Simulation summary

[hybrid DFT (HSE06)] alpha-alumina, complex formed by zirconium substituting for aluminum and carbon substituting for oxygen (Zr_Al–C_O), charge 0, spin 1/2, about C1 symmetry, nucleus: O with 4 Al at 1.85 to 2.01 Å, 2.66 Å from the atom with the most spin: principal ¹⁷O hyperfine value (smallest in size) = -9.18 MHz, principal ¹⁷O hyperfine value (middle in size) = -9.19 MHz, principal ¹⁷O hyperfine value (largest in size) = -25.9 MHz, core-polarization part of the isotropic ¹⁷O hyperfine coupling = 4.23 MHz
[hybrid DFT (HSE06)] monoclinic hafnium oxide in P2₁/c, monoclinic, complex formed by the copper interstitial and silicon substituting for hafnium (Cuᵢ–Si_Hf), charge 0, spin 1/2, about C1 symmetry, nucleus: O with 1 Cu at 2.02 Å and 3 Hf at 2.13 to 2.22 Å, 2.02 Å from the atom with the most spin: principal ¹⁷O hyperfine value (smallest in size) = -29.5 MHz, principal ¹⁷O hyperfine value (middle in size) = -29.8 MHz, principal ¹⁷O hyperfine value (largest in size) = -56.0 MHz, core-polarization part of the isotropic ¹⁷O hyperfine coupling = 6.73 MHz